Calculated properties

| Compound | Space group | System | Theory | Remark | Result |
|---|---|---|---|---|---|
| β-Ga$_{2}$O$_{3}$ | - | point defect $\mathrm{Hg_{Ga}}$, charge +1, spin 1, on the Ga site with 6 O at a mean 2.00 Å, about Cs symmetry, nucleus: O with 3 Ga at 1.89 to 2.13 Å and 1 Hg at 2.14 Å, 2.14 Å from the atom with the most spin | HSE06 hybrid DFT | - | principal component of A(¹⁷O) with the smallest absolute value -1.03 MHz; ¹⁷O principal hyperfine coupling constant (middle by magnitude) -1.10 MHz; ¹⁷O HFC principal value A$_{ii}$ (greatest in magnitude) -70.9 MHz; core spin-polarisation contribution to A$_{iso}$(¹⁷O) 19.9 MHz |
| AlBr adsorbed on Al-terminated D023-ZrAl3(110) | - | - | detailed balance with unit sticking on optB88-vdW//rev-vdW-DF2 | the same calculation in rev-vdW-DF2 missed its lab check on binding energies; some starts fell apart, so it may be short-lived | log10 of the desorption rate constant in s⁻¹ at 200 °C -2.8; log10 of the desorption rate constant in s⁻¹ at 300 °C 0.4; log10 of the desorption rate constant in s⁻¹ at 400 °C 2.6 |
| gaseous MoCp2(OMe) | - | name: bis(cyclopentadienyl)(methoxo)molybdenum | G0W0@ωB97X-D3(BJ)//ωB97X-D3(BJ) | not checked against measurements | binding energy of occupied level 19, counted from the highest, with levels of like energy grouped 14.4 eV; binding energy of occupied level 20, counted from the highest, with levels of like energy grouped 17.6 eV; binding energy of occupied level 21, counted from the highest, with levels of like energy grouped 18.0 eV; binding energy of occupied level 22, counted from the highest, with levels of like energy grouped 18.3 eV; binding energy of occupied level 23, counted from the highest, with levels of like energy grouped 20.8 eV; binding energy of occupied level 24, counted from the highest, with levels of like energy grouped 22.6 eV |
| β-Si3N4(0001) with 6.0 NH2 and 6.0 NH per nm² | - | band of the C-C stretch of CH3 bonded to C (mixed with the rock of CH3 bonded to C; skeletal bend at C bonded to three C and N; the highest in wavenumber of 3 such; 4 modes per cell) at the reacting site after the step N-H* + Mo(NtBu)2(NMe2)2 → N-Mo(NtBu)2(NMe2)* + HNMe2, 1.5 nm² cell | r²SCAN+rVV10 | such values missed their lab check in r2SCAN+rVV10; the product may have lower forms | harmonic wave number of the lowest-energy mode in the band 1225 cm⁻¹; harmonic wavenumber of the highest mode in the band 1232 cm⁻¹ |
| ordered Hf$_{0.5}$Zr$_{0.5}$O$_{2}$ | No. 7 | $\mathrm{La_{Zr}}$–$\mathrm{N_{O}}$ complex, polar orthorhombic phase, Hf and Zr in alternate (001) planes, charge +1, spin 1/2, on the O site with 2 Hf and 2 Zr at a mean 2.19 Å, about C1 symmetry, nucleus: O with 2 Zr at 2.01 to 2.24 Å and 1 Hf at 2.10 Å, 2.63 Å from the atom with the most spin | HSE06 hybrid DFT | - | ¹⁷O A$_{iso}$ -5.86 MHz; ¹⁷O dipolar hyperfine coupling T (A∥ = a$_{iso}$ + 2T) -4.27 MHz; electric quadrupole interaction constant eQV_zz/h of O-17 1.75 MHz; η$_{Q}$ 0.45; atomic spin population (Voronoi partitioning) 0.025 electrons; local s-channel spin population (PAW-sphere projection) 0.001 electrons |
| gas-phase reaction Ti(OH)$_{3}$Cl + H$_{2}$O → Ti(OH)$_{4}$ + HCl | - | - | CCSD(T)//ωB97X-D3(BJ) | the same calculation in ωB97M-V missed its lab check on transition metals' reaction enthalpies | ΔH$_{rxn}$ at 298 K 32.1 kJ/mol |
| AlN(10-10), with one OH on each top Al and one H on each top N | - | surface Al atom (bonded to 3 N and O, and to F of the adsorbate; 1.6 Å below the adsorbate-free surface's top heavy atom) beside intact adsorbed WF6, coverage 1.08 per nm² | r²SCAN ΔSCF on r²SCAN+rVV10 geometries | its lab check passed, but had no case like this; the surface is metastable, as it has a lower form; partly dissociated, with a bond stretched by over 18%; its calibration, in a metal, may not carry over; at best metastable, as a reacted form is lower; a bond of the surface opens | Al 2p3/2 binding energy (referenced to the vacuum level of the adsorbate-free surface, calibrated to one measured line) 79.26 eV |
| monoclinic ZrO$_{2}$ | - | $\mathrm{Mg_{Zr}}$–$\mathrm{Va_{O}}$ complex, net charge -1, electron spin 1/2, host O site with 3 bonds to Zr averaging 2.09 Å, symmetry close to C1 | HSE06 hybrid DFT | - | total spin population on the Mg atoms 0.05 electrons; total spin population on the O atoms 0.29 electrons; total spin population on the Zr atoms 0.65 electrons |
| Ir | No. 225 | point defect $\mathrm{Sc_{Ir}}$ | RPBE on r²SCAN geometries | not checked against measurements | Sc defect formation energy (reference: elemental bulk Sc) -2.20 eV |
| a-InGaZnO$_{4}$ terminated by OH at an areal density of 6.9 nm⁻² | - | band of the O-H stretch of hydrogen-bonded OH bonded to Ga (one mode per cell) at the reacting site after the step O-H* + Si(OEt)4 → O-Si(OEt)3* + EtOH, cell covering 1.2 square nanometres | r²SCAN+rVV10 | one small patch, and a learned potential made the glass; the product may have lower forms | mean internuclear distance r of the bonds taking part in the stretch 0.970 Å; Cartesian interatomic force constant along the bond 45.9 eV/Å²; H···O hydrogen-bond length 2.00 Å |
| amorphous Ga-Zn mixed oxide with a molar Ga-to-Zn ratio of 5:1 | - | Ga atom (bonded to 5 O; to 4 O without the defect; 2.49 Å from the defect) at interstitial H (charge -1; as a hydroxyl; nearest metals Ga at 2.4 Å, Ga at 2.5 Å, Zn at 2.8 Å, Ga at 2.9 Å and Ga at 3.0 Å) | LAK on r²SCAN geometries | such values missed their lab check; a learned potential made the glass; metals trap two of the electrons; includes a lasting rearrangement of the glass | NQCC C_Q for Ga-71 10.8 MHz |
| shorted metal-ferroelectric-metal structure of Pca2_1 Hf$_{0.5}$Zr$_{0.5}$O$_{2}$(001) with Ir(110) as top and bottom electrodes | - | t$_{FE}$ = 8 cation layers, ordered alloy, Ir (FCC) strained to match the FE, single domain, abrupt metal/FE interfaces, P = 0 for cubic fluorite | PBEsol with a finer k-mesh on r²SCAN+rVV10 geometries | the same calculation in r2SCAN+rVV10 missed its lab check; includes any change in the interface's bonding | change in the interfacial barrier E$_{C}$ − E$_{F}$ on ferroelectric switching (P away from minus toward the electrode) -0.36 eV |
| hexagonal La$_{2}$O$_{3}$ | No. 164 | $\mathrm{N_{O}}$–$\mathrm{Zr_{La}}$ complex, charge +3, spin 1/2, on the O site with 4 La at a mean 2.39 Å, about C1 symmetry, nucleus: N with 1 O at 1.36 Å, 1 Zr at 2.25 Å and 3 La at 2.57 to 3.26 Å, part of the defect and with the most spin | PBEsol on HSE06 geometries | - | isotropic hyperfine parameter A$_{iso}$ of ¹⁴N 15.0 MHz; dipolar hyperfine coupling T of ¹⁴N (A∥ = A$_{iso}$ + 2T) 29.6 MHz; C$_{Q}$(¹⁴N) -5.98 MHz; atomic spin population (Voronoi partitioning) 0.605 electrons |
| 4H-SiC | P63mc | Cl on C's site next to vanadium (V, which isn't a vacancy) on Si's site, on the quasi-cubic site of C and the quasi-cubic site of Si, net spin 1 μB at charge +3 and 2 μB at charge +2 | DD-r²SCAN | such values missed their lab check | vertical photoluminescence energy for electron capture at charge +3 2.31 eV; vertical optical transition energy for electron ionization at q = +2 3.29 eV; E$_{em}$^vert (h⁺ capture, initial q = +2) 0.21 eV; E$_{abs}$ for hole photoemission to the valence band from q = +3 (vertical) 1.20 eV |
| PtAl | No. 198 | free-standing 2.1 nm diameter [100] nanowire, 116-atom Al$_{58}$Pt$_{58}$ repeat unit, axial transport at 300 K | RPBE on rescaled r²SCAN geometries | not checked against measurements; the k-mesh may miscount a channel | ballistic-limit conductance (chemical potential shift Δμ = -0.2 eV) 8.91 G₀; ballistic-limit conductance (chemical potential shift Δμ = -0.1 eV) 8.48 G₀; ballistic-limit conductance (chemical potential shift Δμ = +0.1 eV) 5.72 G₀; ballistic-limit conductance (chemical potential shift Δμ = +0.2 eV) 6.14 G₀ |
| Si$_{2}$N$_{2}$O | - | recoiling N atom, sinoite-type, c < b < a setting, 3-coordinated by Si, 200-atom cell, T = 0 K, PKA direction ~3° from [010], 26° from the closest bond direction, passing 0.6 Å from the N atom 2.8 Å ahead, one run, E$_{PKA}$ = 27.1 eV | PBEsol on r²SCAN geometries | not checked against measurements | total formation energy of the relaxed residual defects 6.69 eV |